* K2Mo2O7 (C2/c, no. 15), (010)-oriented surface: r2SCAN meta-GGA surface energy σ 0.21 J/m^2
* SnIrO4 (Cmmm, no. 65): r2SCAN meta-GGA ρ 9.05 g/cm³, E_compound − E_competing phases 93 meV atom⁻¹, Fermi-level density of states 0.15 per eV per atom
* LiNiCr4S8 (F-43m, no. 216): HSE06 hybrid DFT calculated E_gap 0.00 eV
* ScAuSi (F-43m, no. 216), (331)-oriented surface: r2SCAN meta-GGA (remark: may be polar) surface energy σ 1.55 J/m^2
* Pu5AgHg2 (I4/mcm, no. 140): r2SCAN meta-GGA ρ 12.94 g/cm³, E_compound − E_competing phases 85 meV atom⁻¹, crystal binding energy relative to isolated atoms 2.63 eV/atom, Fermi-level density of states 1.42 per eV per atom
* Mg7B (Cmcm): r2SCAN meta-GGA net magnetization 0.00 μ_B/atom
* Ca3NbO5 (P63/mmc): r2SCAN meta-GGA (remark: the magnetic order is undecided) net magnetization 0.00 μ_B/atom
* ScVWO7 (P2_1/c, no. 14): r2SCAN meta-GGA V/N 12.7 Å³ per atom
* Fe2SnGe (P21212): r2SCAN meta-GGA (remark: the magnetic order is undecided) net magnetization 1.29 μ_B/atom
* Ta4B3 (Pmmn, no. 59): r2SCAN meta-GGA V/N 12.2 Å³ per atom
* YInN2 (P3m1, no. 156): r2SCAN meta-GGA ρ 6.35 g/cm³, E_compound − E_competing phases 28 meV atom⁻¹, crystal binding energy relative to isolated atoms 5.03 eV/atom, Fermi-level density of states 0.09 per eV per atom
* Li9Fe6Cr(PO4)8 (Pm, no. 6): r2SCAN+U calculated E_gap 1.76 eV
* ZrMnPd6 (P4/mmm, no. 123): r2SCAN meta-GGA bulk modulus K 169 GPa
* B20 PtGa, (201)-oriented surface: r2SCAN meta-GGA electron work function 4.80 eV
* Li2Ru2Si2B (I4/mmm, no. 139): r2SCAN meta-GGA ρ 4.42 g/cm³, E_compound − E_competing phases 250 meV atom⁻¹, crystal binding energy relative to isolated atoms 4.71 eV/atom, Fermi-level density of states 0.30 per eV per atom
* Cu2PtSi (I4/mcm): r2SCAN meta-GGA ρ 11.39 g/cm³, E_compound − E_competing phases 96 meV atom⁻¹, crystal binding energy relative to isolated atoms 4.78 eV/atom, Fermi-level density of states 0.38 per eV per atom